{"formula": "Ti3TaO8", "sg": "P-4m2, No. 115", "case": "double counting: following, bands: r2scan, kelvin: 600, wavelength: 633", "xc": "r2SCAN+DMFT at 600 K with no U on the anions, paramagnetic", "lowest plasmon energy ħω_p from DMFT (highest-conductivity or averaged polarization) [eV]": 1.45}
{"formula": "Ba3LaTi4O12", "sg": "Im-3m", "case": "double counting: following, bands: r2scan, kelvin: 600, wavelength: 5000", "xc": "r2SCAN+DMFT at 600 K with no U on the anions, paramagnetic", "lowest plasmon energy ħω_p from DMFT (highest-conductivity or averaged polarization) [eV]": 1.01}
{"formula": "Ni2In3SnO8", "sg": "C2/m, No. 12", "case": "double counting: following, bands: r2scan, kelvin: 600, wavelength: 5000", "xc": "r2SCAN+DMFT at 600 K with no U on the anions, paramagnetic", "lowest plasmon energy ħω_p from DMFT (highest-conductivity or averaged polarization) [eV]": 1.36}
{"formula": "rutile-type ReO2", "case": "double counting: following, kelvin: 600, wavelength: 633", "xc": "r2SCAN+DMFT at 600 K with no U on the anions, paramagnetic", "lowest plasmon energy ħω_p from DMFT (highest-conductivity or averaged polarization) [eV]": 3.63}
{"formula": "Ti2NbO6", "sg": "I41/amd, No. 141", "case": "double counting: following, bands: r2scan, kelvin: 600, wavelength: 633", "xc": "r2SCAN+DMFT at 600 K with no U on the anions, paramagnetic", "lowest plasmon energy ħω_p from DMFT (highest-conductivity or averaged polarization) [eV]": 1.76}
{"formula": "MgMo2O4", "sg": "Fd-3m, No. 227", "case": "u: 4.2, double counting: following, bands: r2scan, kelvin: 600, wavelength: 633", "xc": "r2SCAN+DMFT at 600 K with U = 4.2 eV and no U on the anions, paramagnetic", "remark": "as a metal, which may be false", "lowest plasmon energy ħω_p from DMFT (highest-conductivity or averaged polarization) [eV]": 2.05}
{"formula": "Cu3NiO6", "sg": "Cmmm, No. 65", "xc": "r2SCAN+DMFT at 600 K with no U on the anions, paramagnetic", "lowest plasmon energy ħω_p from DMFT (highest-conductivity or averaged polarization) [eV]": 6.41}